First-principles data

Compound, Symmetry, Functional, K0 [GPa]
orthorhombic TiTaB3, "Cmcm, no. 63", r2SCAN meta-GGA, 279
monoclinic Ca23Hf4GeO32, "Cm, no. 8", r2SCAN meta-GGA, 103
Li2Cu3Ga, R-3m, r2SCAN meta-GGA, 81
orthorhombic BaPt2Al, "Pmmn, no. 59", r2SCAN meta-GGA, 68
tetragonal TiNbN2, "P4/mmm, no. 123", r2SCAN+rVV10, 317
orthorhombic YAl, "Cmcm, no. 63", DFT (PBEsol), 63
cubic Li2Co3NbO8, "P4_332, no. 212", r2SCAN+rVV10, 155
monoclinic PdV2O6, "C2/c, no. 15", r2SCAN+U, 59
Ti2Si, I4/mcm, DFT (PBEsol), 149
triclinic Ag16Cu8RuO4(PO4)7, "P1, no. 1", r2SCAN meta-GGA, 76
In31GeN32, Pm-3m, r2SCAN meta-GGA, 184
tetragonal TaMo2, "I4/mmm, no. 139", r2SCAN meta-GGA, 254
rhombohedral YCu3Te3, "R-3, no. 148", r2SCAN+rVV10, 56
monoclinic ZnTiNb2O8, "P2, no. 3", r2SCAN meta-GGA, 175
triclinic Ca3Co16MnO32, "P1, no. 1", r2SCAN+U, 107
triclinic KNa2P3O9, "P-1, no. 2", r2SCAN meta-GGA, 34